| Compound | Method | Remark | Barrier height from the adsorbed reactant to the transition state [eV] | Transition-state energy relative to the gas-phase reactant [eV] |
|---|---|---|---|---|
| surface reaction CH3CHCH2_ads → CH2CHCH2_ads + H_ads on single-crystal Rh(100) | optB88-vdW//rev-vdW-DF2 | the same calculation in rev-vdW-DF2 missed its lab check | 0.30 | -1.11 |